When Sc8InGaN10 in P-1 is calculated with MACE-MPA-0 (machine-learned potential), the formation energy is -1.52 eV per atom.
When trigonal WSnSe4 in No. 156 is calculated with DFT (LDA) (remark: doubtful: it includes the strain energy of another functional's geometry), the formation energy is -0.21 eV per atom.
When monoclinic WNbSi4 in No. 12 is calculated with BLYP, the formation energy is -0.06 eV per atom.
When rhombohedral BiRuAl2O6 in No. 146 is calculated with DFT-PBE (remark: doubtful: it includes the strain energy of another functional's geometry), the formation energy is -1.78 eV per atom.
We ran DFT-PBE on trigonal NiCu in No. 164 (remark: doubtful: it includes the strain energy of another functional's geometry) and found that its formation energy is 0.05 eV per atom.
When tetragonal PbSn4Se5 in No. 139 is calculated with DFT-r2SCAN, the formation energy is -0.46 eV per atom.
We ran DFT-PBE on TiNbGeSi3 in C2 (remark: doubtful: it includes the strain energy of another functional's geometry) and found that its formation energy is -0.49 eV per atom.
We ran rev-vdW-DF2 on orthorhombic W3VS6Se2 in No. 44 and found that its formation energy is -0.91 eV per atom.
When monoclinic Al4P3As in No. 6 is calculated with WC, the formation energy is -0.57 eV per atom.
When tetragonal CuSn5O6 in No. 99 is calculated with rev-vdW-DF2, the formation energy is -1.29 eV per atom.
We ran DFT-PBE on trigonal MgCd2Zn5S8 in No. 156 and found that its formation energy is -0.84 eV per atom.
When orthorhombic NiGe in Pnma is calculated with DFT-PBE, the formation energy is -0.27 eV per atom.
When rhombohedral In2Al3Sb5 in No. 160 is calculated with DFT-PBE, the formation energy is -0.14 eV per atom.
We ran PET-OMat-S (machine-learned potential) on β-Ge3N4 in No. 176 (initial structure: P63) and found that its formation energy is -0.10 eV per atom. When Ge3N4 (phase not stated) is measured, the formation enthalpy is -15.1 kcal/mol (298 K).
When GaB3P4 in Amm2 (Ima2 order) is calculated with DFT-r2SCAN (remark: doubtful: it includes the strain energy of another functional's geometry), the formation energy is -0.27 eV per atom.
When tetragonal W4PBr in No. 99 is calculated with PET-OMAD-S (machine-learned potential) (remark: doubtful: it includes the strain energy of another functional's geometry), the formation energy is 0.11 eV per atom.